1. monoclinic CsCuRuF$_{6}$ (C2/c): DFT (r2SCAN) Cs 5p orbital occupancy per atom 6.0, occupied Cs 5p band center relative to the valence band maximum -8.10 eV, Cu 3d orbital occupancy per atom 9.2, occupied Cu 3d band center relative to the valence band maximum -2.60 eV, Ru 4d orbital occupancy per atom 6.0, occupied Ru 4d band center relative to the valence band maximum -2.55 eV
2. tetragonal La$_{2}$Ni$_{4}$BiSb$_{3}$ (P-4m2): DFT (r2SCAN) La 5d orbital occupancy per atom 2.3, normalized first moment of the occupied La 5d projected density of states about E$_{F}$ -2.65 eV, La 4f orbital occupancy per atom 0.2, normalized first moment of the occupied La 4f projected density of states about E$_{F}$ -1.67 eV, Ni 3d orbital occupancy per atom 9.0, normalized first moment of the occupied Ni 3d projected density of states about E$_{F}$ -1.80 eV
3. Cu2ZnInS4 (I-42m): DFT (r2SCAN) Cu 3d orbital occupancy per atom 9.6, normalized first moment of the occupied Cu 3d projected density of states about E$_{F}$ -1.94 eV, Zn 3d orbital occupancy per atom 10, normalized first moment of the occupied Zn 3d projected density of states about E$_{F}$ -6.78 eV, In 5s orbital occupancy per atom 1.0, normalized first moment of the occupied In 5s projected density of states about E$_{F}$ -6.95 eV
4. Ag2BiF5 (Pnma): DFT (r2SCAN) F 2p orbital occupancy per atom 5.7, occupied F 2p band center relative to the valence band maximum -3.76 eV